Relaxed structures from a DFT study of C on O's site next to interstitial Cu in Al2O3 (R-3c)

They can include metastable forms and reference structures, such as a clean host or a free molecule. Learned potentials proposed many of the starting structures, and made any amorphous part.

A periodic cell (Al76CCuO113, charge -1), relaxed in r2SCAN:
191
Lattice="4.7594 10.9914 -4.332 7.1392 -9.6175 -4.332 -11.8986 -1.3739 -4.332" pbc="T T T"
O -0.727 -1.473 -11.913
O -0.948 1.388 -11.875
O 1.687 0.085 -11.833
Al -0.007 0.006 -11.065
Al 0.003 -2.745 -10.589
Al -2.378 1.379 -10.584
Al 2.382 1.371 -10.492
O 3.103 -2.856 -9.753
O 5.503 1.258 -9.754
O -1.664 -5.382 -9.747
O -3.847 -4.106 -9.726
O 0.92 -4.123 -9.748
O -1.647 -2.853 -9.749
O -4.022 -1.262 -9.749
O 0.721 -1.266 -9.743
O 5.488 -1.264 -9.75
O -1.461 -0.002 -9.741
O 3.313 -0.011 -9.726
O -4.02 1.265 -9.745
O 0.72 1.263 -9.725
O -1.658 2.865 -9.741
O 3.115 2.867 -9.731
O -3.835 4.121 -9.746
O 0.921 4.13 -9.742
O -1.656 5.391 -9.743
Al -4.77 -5.486 -8.891
Al -0.014 -5.501 -8.919
Al -2.379 -1.378 -8.903
Al 2.374 -1.385 -8.906
Al 7.142 -1.376 -8.902
Al -4.754 2.746 -8.901
Al 4.776 2.747 -8.921
Al -0.012 2.762 -8.897
Al -2.379 6.875 -8.909
Al -4.773 -8.233 -8.429
Al -2.382 -4.131 -8.428
Al 2.365 -4.123 -8.422
Al -4.751 0.001 -8.421
Al -0.012 0.001 -8.419
Al 4.772 -0.016 -8.427
Al 9.515 0.005 -8.42
Al -2.382 4.127 -8.42
Al 2.389 4.137 -8.423
Al -4.766 8.232 -8.417
O -5.505 -6.756 -7.557
O -0.719 -6.748 -7.556
O -3.303 -5.485 -7.56
O 1.456 -5.493 -7.579
O -5.495 -4.234 -7.576
O -0.729 -4.23 -7.587
O 3.992 -4.214 -7.572
O -3.098 -2.64 -7.58
O 1.644 -2.637 -7.585
O 6.404 -2.626 -7.585
O -5.64 -1.398 -7.591
O -0.922 -1.374 -7.581
O 3.838 -1.38 -7.582
O 8.596 -1.349 -7.571
O -3.103 -0.111 -7.58
O 1.659 -0.123 -7.616
O 6.412 -0.112 -7.583
O -5.461 1.491 -7.578
O -0.738 1.492 -7.59
O 4.054 1.477 -7.634
O 8.786 1.489 -7.58
O 6.234 2.743 -7.594
O -3.289 2.752 -7.573
O 1.454 2.759 -7.615
O -5.462 4.021 -7.589
O -0.738 4.016 -7.591
O 4.056 4.022 -7.615
O 8.783 4.017 -7.582
O -7.854 5.627 -7.58
O -3.112 5.614 -7.586
O 1.652 5.617 -7.595
O -5.677 6.869 -7.574
O -0.928 6.874 -7.591
O -3.109 8.135 -7.583
O -0.899 -9.61 -7.52
O -3.116 -8.358 -7.517
Al 2.395 1.379 -6.852
Al -7.144 -6.869 -6.734
Al -2.379 -6.856 -6.731
Al 2.379 -6.866 -6.742
Al -4.745 -2.758 -6.743
Al -0.004 -2.751 -6.741
Al 4.757 -2.746 -6.742
Al 9.527 -2.729 -6.737
Al -7.132 1.404 -6.745
Al -2.369 1.375 -6.736
Al 7.15 1.367 -6.739
Al -4.756 5.496 -6.738
Al -0.006 5.504 -6.749
Al 4.757 5.493 -6.74
Al -2.366 9.609 -6.729
Al 2.385 -9.615 -6.259
Al -4.765 -5.5 -6.252
Al 0.001 -5.495 -6.263
Al 4.74 -5.478 -6.254
Al -7.11 -1.365 -6.276
Al -2.377 -1.375 -6.257
Al 2.374 -1.374 -6.259
Al 7.142 -1.376 -6.256
Al -9.586 2.729 -6.293
Al -4.746 2.752 -6.257
Al 4.804 2.757 -6.295
Al -2.384 6.87 -6.26
Al 2.377 6.86 -6.251
Al 7.136 6.852 -6.257
Al 0.014 2.761 -6.238
O 3.155 2.655 -5.573
O 3.134 0.118 -5.457
O 0.92 1.31 -5.533
O 0.713 4.295 -5.485
O 3.112 -8.13 -5.416
O 0.931 -6.871 -5.423
O 5.664 -6.867 -5.432
O -1.65 -5.602 -5.416
O 3.102 -5.602 -5.413
O -8.791 -4.016 -5.419
O -4.035 -4.01 -5.417
O 0.725 -4.018 -5.417
O 5.471 -3.998 -5.405
O -1.464 -2.756 -5.421
O -6.215 -2.746 -5.42
O 3.29 -2.739 -5.406
O -8.773 -1.479 -5.393
O -4.024 -1.489 -5.414
O 0.715 -1.504 -5.435
O 5.488 -1.483 -5.417
O -6.392 0.109 -5.411
O -1.651 0.106 -5.419
O -3.828 1.373 -5.413
O 5.706 1.373 -5.44
O -6.373 2.647 -5.399
O -1.639 2.64 -5.4
O -4.027 4.241 -5.416
O 5.514 4.235 -5.436
O -1.476 5.512 -5.424
O 3.311 5.493 -5.425
O 0.717 6.785 -5.435
O 5.492 6.758 -5.413
O 3.099 8.346 -5.406
O 0.91 9.614 -5.418
O 7.832 -5.589 -5.332
O -8.532 1.419 -5.294
Al 4.759 -8.239 -4.572
Al -2.384 -4.121 -4.572
Al 2.371 -4.122 -4.572
Al -4.755 -0.005 -4.577
Al 0.003 -0.007 -4.574
Al 4.78 0.005 -4.583
Al -2.386 4.141 -4.573
Al 2.376 4.114 -4.561
Al 4.752 8.236 -4.567
Al -9.496 0.007 -4.351
Al 2.414 1.482 -4.349
Al 2.384 -6.867 -4.095
Al -0.011 -2.753 -4.09
Al -4.763 -2.749 -4.096
Al 4.754 -2.746 -4.09
Al -7.114 1.387 -4.078
Al -2.392 1.365 -4.088
Al 0.018 5.5 -4.097
Al 4.776 5.506 -4.091
O 1.652 -5.394 -3.25
O -0.924 -4.126 -3.25
O -3.12 -2.866 -3.254
O -5.49 -1.268 -3.253
O 1.397 -0.182 -3.304
O -3.317 -0.009 -3.251
O 4.163 1.258 -3.304
O -3.122 2.861 -3.254
C 1.612 2.894 -3.322
O -1.005 4.194 -3.251
O 1.646 5.507 -3.27
O 3.834 -4.122 -3.246
O 1.641 -2.899 -3.248
O -0.777 -1.304 -3.244
O 4.031 -1.263 -3.246
O -0.781 1.205 -3.226
O -5.48 1.262 -3.243
O 3.935 4.173 -3.241
Al -0.066 2.8 -2.519
Al -2.406 -1.392 -2.407
Al 2.374 -1.426 -2.421
Cu 2.092 1.449 -2.21
Al -0.048 -0.043 -1.909
O 0.923 -1.396 -1.067
O -1.684 -0.13 -1.071
O 0.637 1.346 -0.851
